With SevenNet-l3i5 (machine-learned potential), we obtain for Al1 Co1 Sb1 [F-43m, No. 216] a lowest optical phonon at the zone centre (negative if imaginary) of 179.8 cm⁻¹.

With PET-OMat-S (machine-learned potential), we obtain for Ag1 Ga2 Pt2 [P-3m1, No. 164] (cell parameters taken from Pt₂ZnGa₂) a lowest optical phonon at the zone centre (negative if imaginary) of 80.63 cm⁻¹.

With DFT (PBEsol), we obtain for Be1 K1 Sb1 [P-6m2, No. 187] a lowest optical phonon at the zone centre (negative if imaginary) of 93.18 cm⁻¹.

Calculations on Bi5 O12 Ti2 [C2/m, No. 12] with DFT (PBEsol) yield a lowest optical phonon at the zone centre (negative if imaginary) of 30.10 cm⁻¹.

With BLYP+U, we obtain for Hf1 N2 O1 Ti1 [I4mm, No. 107] ((110) plane strained biaxially by -0.8%) a lowest optical phonon at the zone centre (negative if imaginary) of 172.3 cm⁻¹, a mean electronic relative permittivity of 6.526 and a long-wavelength refractive index (mean over directions) of 2.555.

With PET-OMat-S (machine-learned potential), we obtain for Ag1 Ti4 [I4/mmm, No. 139] ([100], [001] shear strain component = +1.5%) a lowest optical phonon at the zone centre (negative if imaginary) of 91.94 cm⁻¹.

With PET-OMAD-S (machine-learned potential), we obtain for AlTaO4 [F-43m] (on the lattice of AlVO4) a lowest optical phonon at the zone centre (negative if imaginary) of -218.0 cm⁻¹.

Calculations on orthorhombic VIr (uniaxially strained by -1% along [100]) with HSEsol yield a lowest optical phonon at the zone centre (negative if imaginary) of 133.2 cm⁻¹.